Crystal & Functional & Remark & ΔE_TS for atom permeation, referenced to the gas-phase atom [eV] \\
\hline
one Na atom on a free-standing pristine ZrS2 monolayer with the octahedral 1T structure & RPBE on r2SCAN+rVV10 geometries & the same calculation in r2SCAN+rVV10 missed its lab check; may not be converged & 2.01 \\